- pseudomorphic Al on W(110): r²SCAN+rVV10 lower principal misfit strain (positive if stretched) (against its own fcc (111)) -8.5 %, higher principal misfit strain (positive if stretched) (against its own fcc (111)) 12.1 %, lattice mismatch strain of the film against bcc (110) at the same volume per atom (positive if the film is stretched) -0.2 %
- gaseous TaCl2, name: tantalum dichloride: ωB97M-V//ωB97X-D3(BJ) (remark: a ground state's spin is unsure) Ta(5d) character of the hole left by vertical ionisation 97 %, root-mean-square (RMS) radius of the orbital from which the electron is removed in vertical ionization 1.3 Å
- clean α-Al₂O₃(0001), surface O atom (bonded to 3 Al, and to Ti of the adsorbate; 0.1 Å below the adsorbate-free surface's top heavy atom; O-Al 1.79 to 1.98 Å, O-adsorbate Ti 2.19 Å) beside intact adsorbed TiCl4, at a coverage of 0.73/nm²: PBEsol ΔSCF on r²SCAN+rVV10 geometries (remark: its lab check passed, but had no case like this; partly dissociated, with a bond stretched by over 18%) O 1s XPS peak position on a binding-energy scale zeroed at the adsorbate-free surface's vacuum level and calibrated with one measured line 536.13 eV, XPS chemical shift of O 1s from the substrate component 0.67 eV
- interstitial H in amorphous In-Ga-Zn-O with an In:Ga:Zn atomic ratio of 1:1:4: DD-PBE0 (remark: a learned potential made the glass; not checked against measurements; some of its traps are shallow in r2SCAN, and may ionise in a larger cell) standard deviation over sites of the Fermi level at which charge states +1 and -1 have equal formation energy 0.22 eV, standard deviation among sites of the charge-state transition level (+1/-1), after any energetically downhill hop in either charge state 0.24 eV
- unsupported (100) slab of rutile SnO₂ (space group P42/mnm) containing 6 cation layers, pristine surfaces, 2D lattice optimized, areas of the initial as-cut cell: r²SCAN+rVV10 (remark: not checked against measurements) mean cation–anion bond length in cation layer 1 (numbered from the surface, average of the two faces) 2.036 Å, mean cation–anion bond length in cation layer 2 (numbered from the surface, average of the two faces) 2.055 Å, mean cation–anion bond length in cation layer 3 (numbered from the surface, average of the two faces) 2.056 Å
- gas-phase dissociation GeMe3I⁻ (in loosely held pieces) → GeMe2I + CH3⁻: ωB97M-V//ωB97X-D3(BJ) (remark: not checked against measurements) D(0 K) 3.47 eV
- amorphous In-Ga-Zn oxide (In:Ga:Zn = 1:4:1), Ga atom (bonded to 4 O at 1.81 to 1.92 Å), defect-free, quenched sample 2: LAK on r²SCAN geometries (remark: such values missed their lab check; a learned potential made the glass) ⁷¹Ga quadrupole coupling C_Q (eQV_zz/h) 19.9 MHz
- additional copper atom in the amorphous Ga₂O₃ matrix, average of the lowest-energy sites of the cells: r²SCAN+rVV10 on r²SCAN geometries (remark: not checked against measurements; a learned potential made the glass) double donor level (+2/+1) above Ev 1.75 eV
- monoclinic ZrO2 (P21/c), W on Zr's site, net spin 0 μB at charge +2 and 1 μB at charge +1: DFT-HSE06 (remark: such barriers missed their lab check, and real ones can be far lower) ΔEb for electron capture, q = +2 (classical, from potential energy curves along the configuration coordinate) 0.56 eV, Marcus barrier for electron capture in charge state +2 0.56 eV
- splitting of an adsorbed N₂ molecule into 2 N adatoms on O-precovered Ru(0001), O coverage 11.8 nm⁻², surface cell area 1.02 nm²: harmonic transition-state theory on RPBE//rev-vdW-DF2 300 °C reverse rate constant per site at unit coverages, log10(k/s⁻¹) -9.7, log10 of the reactive sticking probability at 300 °C, assuming no blocking by the layer -36.2
- amorphous InGaZnO4 of low density (5.53 g/cm³), Zn atom (neighbours O at 2.02, 2.03 and 2.12 Å; H at 1.66 Å; nearest metal Zn at 2.80 Å; 1.54 Å from the defect) at an O vacancy holding one H (charge +1; as H on metal; the missing O was bonded to 1 In and 2 Zn; nearest metals Zn at 1.5 Å, Zn at 1.6 Å, In at 2.5 Å, Ga at 2.9 Å and Zn at 3.4 Å): HSE06 ΔSCF on r²SCAN geometries (remark: not checked against measurements; a learned potential made the glass; without the cell's charged background, about 0.2 eV higher per unit of positive charge) Zn 2p binding energy relative to the average for zinc in the defect-free film 0.41 eV
- gaseous bis(1-dimethylamino-2-methyl-2-propoxo)nickel (Ni(dmamp)2), O atom (bonded to C and Ni; one of 2 alike), single molecule in vacuum: r²SCAN ΔSCF on r²SCAN+rVV10 geometries (remark: its lab check passed, but lacked some of these elements) O 1s CEBE (vs. vacuum, calibrated to one measured line) 535.01 eV, ΔEB(O 1s) relative to O bound to 2 H in H₂O(g) -4.89 eV, ΔBE_initial(O 1s) vs. O bonded to 2 H in H₂O(g) -2.04 eV, O 1s final-state shift (screening part only) vs. O bonded to 2 H in H₂O(g) -2.85 eV
- the gas-phase dissociative electron attachment e⁻ + CHFCl → CFCl⁻ + H: PBE0-D3(BJ)//ωB97X-D3(BJ) (remark: not checked against measurements) thermodynamic energy threshold E_thr at 0 K 2.23 eV
- Ir(111), with a quarter layer of O in fcc hollows (2×2), after adsorbing 7.9 Cl per nm², reaction Cl(g) → Cl(surface), 1.02 nm² surface cell: RPBE//r²SCAN+rVV10 (remark: r2SCAN+rVV10 missed its lab check) avg. reaction energy, zero to current coverage -1.86 eV
- amorphous oxide of In and Zn in the atomic ratio 1:2, Zn atom (bonded to 4 O; 3.83 Å from the defect) at an O vacancy (charge 0; the missing O was bonded to 1 In and 3 Zn; nearest metals In at 1.3 Å, Zn at 1.7 Å, Zn at 2.4 Å, Zn at 2.6 Å and Zn at 3.5 Å): LAK on r²SCAN geometries (remark: such values missed their lab check; a learned potential made the glass) ⁶⁷Zn C_Q -15.3 MHz
- (3 NH₂ + 1 NH₃) per 4 top Al atoms on AlN(0001), dichlorobis(cyclopentadienyl)hafnium adsorbed, 1.00 nm² supercell: transition-state theory on optB88-vdW//r²SCAN+rVV10 (remark: not checked against measurements; the polar slab has an unscreened field) Ea(molecular desorption, 250 °C) in the Arrhenius rate law 0.76 eV, log10(k_des/s⁻¹) for molecular desorption at 150 °C 8.4, log10(k_des/s⁻¹) for molecular desorption at 250 °C 10.2, log10(k_des/s⁻¹) for molecular desorption at 350 °C 11.3, log10(k_des/s⁻¹) for molecular desorption at 450 °C 12.2
- gas-phase InBr₃(C₂H₄) fragmenting into InBr₂(C₂H₄) and atomic bromine: CCSD(T)//ωB97X-D3(BJ) (remark: not checked against measurements) bond dissociation energy D_0 3.33 eV
- disilicon dinitride oxide (Si₂N₂O) (#36), vacant oxygen site complexed with a fluorine substitutional on oxygen, net charge -1 e: DFT-r2SCAN (remark: such values missed their lab check) initial-state N 1s core-level shift ΔEB with respect to the perfect crystal for the atom at 2.2 Å from the defect centre -0.99 eV, initial-state N 1s core-level shift ΔEB with respect to the perfect crystal for the atom at 2.5 Å from the defect centre -0.69 eV, initial-state N 1s core-level shift ΔEB with respect to the perfect crystal for the atom at 2.6 Å from the defect centre -0.96 eV, initial-state N 1s core-level shift ΔEB with respect to the perfect crystal for the atom at 2.7 Å from the defect centre -0.57 eV, N 1s binding energy shift from the defect-free crystal in the initial-state approximation, for one atom 3.0 Å from the defect centre (lower value of 2 site types at this distance) -0.89 eV, initial-state chemical shift of the nitrogen 1s binding energy, referenced to the perfect lattice, for the atom with the higher value of 2 distinct kinds lying 3.0 Å from the centre of the defect -0.55 eV
- one Ru adatom at the A step of Pt(111), the step with a square microfacet: RPBE (remark: the adatom is metastable, as it's lower once it enters or rearranges the surface) adatom energy at the step bottom relative to the terrace -1.033 eV
- 4H-carborundum, chromium substitutional on silicon, 4H, Si(h) site, neutral charge state, 2 unpaired electrons: DFT-PBEsol (remark: from a small supercell, whose images affect the defect strongly) on-site force constant of Cr along the softest direction 20.8 eV/Å², on-site force constant of Cr along the intermediate principal axis 20.9 eV/Å², largest eigenvalue of the on-site force-constant matrix of Cr 20.9 eV/Å²
- the reaction Si2* → 2 Si* on Si-terminated CoSi2(111): harmonic transition-state theory on RPBE//rev-vdW-DF2 log10(k1/s⁻¹), forward step, T = 200 °C 10.3, log10(k1/s⁻¹), forward step, T = 300 °C 10.7, log10(k1/s⁻¹), forward step, T = 400 °C 11.0, 300 °C reverse rate constant per site at unit coverages, log10(k/s⁻¹) 6.0
- In-Ga-Zn oxide (amorphous, 2:2:1 metal atomic ratio), Ga atom (bonded to 4 O; 2.69 Å from the defect) at interstitial H (charge +1; as a hydroxyl; nearest metals Ga at 2.4 Å, In at 2.5 Å, Ga at 2.7 Å, Ga at 2.8 Å and In at 3.2 Å): HSE06 on r²SCAN geometries (remark: such values missed their lab check; a learned potential made the glass) ⁷¹Ga quadrupole coupling C_Q (eQV_zz/h) 12.3 MHz
- Al/Rh-terminated RhAl(110) with one Al atom 4.3 Å below the surface replaced by Mo: RPBE on rescaled rev-vdW-DF2 geometries (remark: the same calculation in rev-vdW-DF2 missed its lab check on pure metals) substitution energy E_sub (Mo on the Al site, elemental solid reference states) 3.37 eV
- surface reaction CHC(ads) → CH(ads) + C(ads) on oxygen-covered Mo(110) (6.2 O atoms/nm²), surface cell area 1.12 nm²: r²SCAN+rVV10//rev-vdW-DF2 (remark: the same calculation in rev-vdW-DF2 missed its lab check on clean surfaces' barriers; the layer rearranges into a higher form than its reference, and a lower one may exist) reverse activation energy relative to the separately adsorbed products 1.81 eV
- Cr substitutional at the W site of freestanding single-layer 2H-WS₂: rev-vdW-DF2 (remark: not checked against measurements) neutral formation energy from bcc Cr and bcc W 0.56 eV
- B2 AuZn, r2SCAN-relaxed structure: LAK + Boltzmann transport with a constant relaxation time (remark: the same calculation in r2SCAN missed its lab check on Hall coefficients for a constant mean free path; the lattice has imaginary phonons at 295 K in one or more functionals) ordinary Hall coefficient R0 in the weak-field limit at 295 K (negative for electron-like carriers) 0.131 ×10⁻¹⁰ m³/C
- Ge (Fd-3m), ordered alloy with B on 1 of 16 Ge sites, neutral Ge15B cell of symmetry F-43m, in tension along [111], other stresses relaxed: DFT-PBEsol true stress at 1% elongation 1.34 GPa, true stress at 2.5% elongation 3.25 GPa, true stress at 5% elongation 6.20 GPa, true stress at 7.5% elongation 8.91 GPa, true stress at 10% elongation 11.2 GPa, true stress at 12.5% elongation 12.8 GPa
- amorphous Ga2O3, Ga atom (neighbours O at 1.84, 1.86 and 1.89 Å; H at 1.81 Å; nearest metal Ga at 2.73 Å; 1.75 Å from the defect) at an O vacancy holding one H (charge 0; as H on metal; the missing O was bonded to 3 Ga; nearest metals Ga at 1.7 Å, Ga at 1.8 Å, Ga at 1.9 Å, Ga at 3.3 Å and Ga at 3.3 Å): HSE06 on r²SCAN geometries (remark: not checked against measurements; a learned potential made the glass; this method's Ga and In couplings were 30 to 70% too small in two measured radicals; the isotropic part lacks core polarization; this form is never the stable one in HSE06) A_iso(⁶⁹Ga) 342 MHz, principal hyperfine parameter Aii(⁶⁹Ga), smallest by absolute value 318 MHz, intermediate-magnitude principal value of the ⁶⁹Ga hyperfine tensor 319 MHz, ⁶⁹Ga hyperfine coupling Azz (largest-magnitude principal value) 389 MHz
- an isolated pair of neutral Zn atoms, lowest electronic state found, classical scattering by the repulsive part of the potential, by centre-of-mass energy: scalar-relativistic r²SCAN (remark: not checked against measurements) momentum-transfer cross section at 100 eV 3.62 Å², momentum-transfer cross section at 300 eV 2.28 Å², momentum-transfer cross section at 1000 eV 1.22 Å², momentum-transfer cross section at 3000 eV 0.616 Å²
- unsupported 8-cation-layer (011) slab cleaved from ferroelectric o-HfO₂ (Pca21), polarization along the c axis, (1×2) surface cell, 1 O²⁻ added to the positive side and 1 removed from the negative side per 74 Å²: r²SCAN+rVV10 (remark: not checked against measurements; the k-mesh can miss a band edge) ionization energy at the positive polar face 5.58 eV, ionization energy (IE) at the face with negative polarization charge 5.81 eV, P+ surface electron affinity 2.22 eV, E_vac − E_CBM at the negative polar face 2.44 eV, calculated energy band gap (counting any surface states) 3.37 eV
- NH₂O⁻-induced splitting of the Si–N bond of the water-solvated silicon nitride cluster Si(OH)₃-NH₂, microsolvated by 3 extra waters, 1 mol/L etchant, associative route: B3LYP-D4/C-PCM (remark: this method missed its lab check; ωB97M-V's Si-N barriers are far below those from measured etch rates) Gibbs free energy increase at 25 °C between the two points that define the ωB97M-V barrier 56.9 kJ mol⁻¹
- (2×1)-reconstructed Si₀.₅Ge₀.₅(100) surface with each dimer atom capped by a single H, band of the antisymmetric deformation of CH3 bonded to N (11 modes per cell) at the reacting site after the step Si-H* + Hf(NMe2)4 → Si-Hf(NMe2)3* + HNMe2, cell area 1.2 nm²: r²SCAN+rVV10 (remark: one random arrangement of the alloy; the product may have lower forms) harmonic frequency ω of the band's lowest-frequency mode 1436 cm^-1, position of the band's highest-lying mode in the harmonic approximation 1508 cm^-1